Calculated properties

| Formula | Symmetry | Case | Method | Remark | Result |
|---|---|---|---|---|---|
| Pd3PtW2 | - | (110)-oriented film, about 9 Å thick (on the ordered crystal's own axes) | DFT-PBEsol | - | lattice constant a 4.785 Å; lattice constant b 8.184 Å; mean distance to the nearest neighbour 2.638 Å; height between the outermost atoms 6.857 Å |
| CaIrP | P213 | Co substituting for Ir, 1 in 8 | N12 | - | density of states within about 0.4 eV of the Fermi level 0.299 states/eV per atom |
| PtV2S6 | - | sheet | vdW-DF2 | - | density of states within about 0.4 eV of the Fermi level 0.239 states/eV per atom |
| orthorhombic copper germanate | - | Zn-on-Cu substitution (Zn_Cu), 1 in 6 | rVV10 | not the ground state | net spin moment of the cell 5 μB; largest spin moment on one atom 0.642 μB |
| HfSe3Te3Zr2 | Cm | - | r2SCAN+D3(BJ) | - | formation energy -1.29 eV/atom |
| scandium bromide | - | two-dimensional crystal | DFT-PBEsol | - | electron affinity 4.14 eV |
| ordered Sn0.125Ge0.625Si0.25 | I-4 | Sb-on-Sn substitution (Sb_Sn), 1 in 5 | DFT-r2SCAN | - | lattice constant a 5.743 Å; lattice constant c 11.41 Å; mean distance from the doped site to its 4 nearest neighbours 2.659 Å; change in volume per atom 0.759 % |
| Al4Ge2RhY | R-3m | neutral Rh-on-Ge antisite (Rh_Ge), 32-atom cell | r2SCAN+SOC | - | density of states within about 0.4 eV of the Fermi level 0.293 states/eV per atom |
| C4NbZr3 | Cmmm | B-on-C substitution (B_C) (next to 2 Nb and 4 Zr), 12.5% B | DFT-PBEsol | - | density of states within about 0.4 eV of the Fermi level 0.213 states/eV per atom |
| BiCaFe2O6 | R3 | - | DFT-r2SCAN | - | formation energy -1.84 eV/atom |
| SnTa3 | Pm-3n | Cu-on-Sn substitution (Cu_Sn), 1 in 8 | PET-OMat-S (machine-learned potential) | - | substitution energy 1.10 eV |
| MgS2(001) slab | Pa-3 | 12.1 Å film | mTASK | - | electron affinity 2.07 eV |
| AuGaPt6 | P4/mmm | Hg-on-Au substitution (Hg_Au), 1 in 4 | PET-OMAD-S (machine-learned potential) | - | substitution energy -0.13 eV |
| Ge7Sn5 | P-4m2 | B-on-Ge substitution (B_Ge) (site 4 of 4), 1 in 14 | DFT-HSE06 | - | density of states within about 0.4 eV of the Fermi level 0.114 states/eV per atom |
| Pd4Au | Immm | neutral Pd vacancy (next to 1 Au and 11 Pd), 35-atom cell | DFT-r2SCAN | - | mean outward shift of the defect site's first shell of neighbours -0.048 Å; largest shift of a host atom 0.087 Å |
| ordered In0.5Al0.25Ga0.25P0.5As0.5 | P2 | - | DFT-HSE06 | - | bulk modulus 70 GPa |